Within r2SCAN meta-GGA, Al2 S14 Si1 Y6 (space group P3) is found to have a ⟨ħω_LO⟩ of 37 meV.
Within r2SCAN meta-GGA, rubidium chromate (space group Pnma) is found to have a wavenumber of the highest-lying longitudinal polar phonon of 976 cm-1.
ordered In0.125Ga0.875Sb (space group F-43m) was studied in r2SCAN+rVV10, where its F_vib(50 K) equals 26 meV per atom, its F_vib(100 K) equals 20 meV per atom, its F_vib(200 K) equals -4 meV per atom, its F_vib(298 K) equals -39 meV per atom, its F_vib(600 K) equals -189 meV per atom and its F_vib(1000 K) equals -448 meV per atom.
Within r2SCAN meta-GGA, the Sn 3d core level of Bi12SnO20 (space group I23) (reference: white tin, in space group 141) is found to have a binding energy relative to the valence band maximum of 484.57 eV, a chemical shift of the core level of -0.33 eV, an initial-state component of the XPS chemical shift of -1.85 eV and a core-hole screening contribution to the binding energy shift of 1.52 eV.